Formula & Symmetry & System & Method & Remark & Result \\
\hline
Gd-doped monoclinic ZrO2 (P21/c) with Gd on 12.5% of cation sites and charge-compensating vacancies on 3.12% of O sites & - & cell and ions relaxed to zero stress, single Zr28Gd4O62 SQS cell & r2SCAN+rVV10 & not checked against measurements; a more distorted form of the stress-free polar phase is lower & energy referenced to the polar Pca21 structure -25.1 meV per formula unit \\
gaseous Zn(tmeda)(C3H9SiTe)2 (C3H9SiTe has SMILES C[Si](C)(C)[Te-]) & - & from the crystal with space group P21/c, 4 formula units per primitive cell, an ordered model of a disordered crystal & rev-vdW-DF2 & - & permanent dipole moment 6.11 D; mean Zn-Te bond length 2.571 Å; mean Zn-N bond length 2.268 Å \\
aqueous [Cu(C6H12NO4)(H2O)] complex & - & roughly tetrahedral, singlet, ligand bound by 1 alcohol OH, 1 amine N and 1 carboxyl O, protonated at alcohol O and coordinated alcohol O; ligand, in any protonation state: bicinate & ωB97M-V/SMD//B3LYP-D4 with no outer waters & - & Cu–ligand Wiberg bond order (carboxyl O donor) 0.17; WBI(Cu–N_amine) 0.08; Wiberg bond order from Cu to the ligand's alcohol OH 0.06; Wiberg bond order between Cu and coordinated water 0.16 \\
InGaZnO4 in a low-density amorphous state at 5.24 g/cm³ & - & O atom (bonded to 1 In and 3 Zn; 3.98 Å from the defect) at interstitial H (charge +1; as a hydroxyl; nearest metals Zn at 2.4 Å, Zn at 2.4 Å, In at 2.7 Å, In at 2.7 Å and In at 2.7 Å) & HSE06 on r2SCAN geometries & such values missed their lab check; a learned potential made the glass & ¹⁷O quadrupole coupling C_Q (eQV_zz/h) 1.78 MHz \\
GaAs & F-43m & Cu on Ga's site at the As core of the 90° Shockley partial, Burgers vector 1/6⟨112⟩, line along ⟨110⟩, glide plane (111), core structure: glide set, with the double-period reconstruction, one defect per 16.0 Å of line & DFT-r2SCAN & not checked against measurements & (+1/0) transition level above the bulk valence band maximum for the defect in bulk material 0.01 eV; (0/-1) transition level above the bulk valence band maximum for the defect in bulk material 0.12 eV; (-1/-2) transition level above the bulk valence band maximum for the defect in bulk material 0.40 eV \\
CH3OH adsorbed on Si-terminated CoSi2(111) & - & - & rev-vdW-DF2 & - & zero-point energy change on adsorption (ΔZPE) 0.05 eV; total net Bader charge summed over the adsorbate atoms -0.04 e; ΔΦ (after minus before adsorption) at one adsorbate per 1.12 nm² -0.95 eV; harmonic ν_max of the adsorbate 3457 1/cm \\
H_i defect in amorphous In-Zn oxide, cation ratio In:Zn = 2:1 & - & H bound to a pair of In atoms at distances of 1.91 and 2.02 Å, q = -1, no O closer to H than the one at 2.71 Å & DFT-r2SCAN & a learned potential made the glass; this method's wavenumbers just missed their lab check & largest harmonic wavenumber of the hydrogen vibrations 1392 1/cm; QB(H) -0.49 e \\
MFM capacitor at 0 V (ferroelectric: Pca21 HfO2 (111), both electrodes: Cu (111)) & - & thickness 6 cation planes, fcc-Cu strained in plane to the ferroelectric, atomically sharp interfaces, monodomain, polarization with respect to the cubic fluorite phase & r2SCAN+rVV10 & not checked against measurements; the electrode is strained by up to 6.2%; an electrode reconstructed & out-of-plane polarization Pz of the film's central structure, evaluated at zero field with cubic fluorite as the reference 30.1 μC cm⁻²; electric displacement field at the center of the film 29.6 μC cm⁻²; out-of-plane strain at the film center relative to bulk with the same in-plane lattice parameters 0.1 % \\